According to HSE, a neutral vacancy on the tin sublattice in Zr5AlSn3 in P63/mcm (36 atoms per supercell) has a density of states N(E) averaged over approximately E_F ± 0.4 eV of 0.579 states/eV per atom.
According to BEEF-vdW, Zr substituting for La in LaYSbBi in R3m (25% Zr) has a density of states N(E) averaged over approximately E_F ± 0.4 eV of 0.328 states/eV per atom.
At the HSE level, TaAu4 in C2/m shows a density of states N(E) averaged over approximately E_F ± 0.4 eV of 0.493 states/eV per atom.
At the HSE level, Cr8Ru5 in R-3m shows a density of states N(E) averaged over approximately E_F ± 0.4 eV of 0.698 states/eV per atom.
According to r²SCAN, NiAl2 in Fm-3m has a density of states N(E) averaged over approximately E_F ± 0.4 eV of 0.435 states/eV per atom.
At the HSE level, La6Pt4CuAuIn6 in P-62m shows a density of states N(E) averaged over approximately E_F ± 0.4 eV of 0.501 states/eV per atom and a mixing enthalpy with respect to P-62m La3Pt2CuIn3 and P-62m La3Pt2AuIn3 of 1.656 meV atom⁻¹.
According to TM, an aluminum substitutional on silicon (next to 10 Ni) in CoNi7Si2Ge2 in Pm (site fraction 1/4) has a density of states N(E) averaged over approximately E_F ± 0.4 eV of 0.493 states/eV per atom.
At the AM05 level, Sn substituting for Cr (next to 4 Cr and 4 Ti) in TiCr2Mn in F-43m (1 in 16) shows a density of states N(E) averaged over approximately E_F ± 0.4 eV of 0.801 states/eV per atom.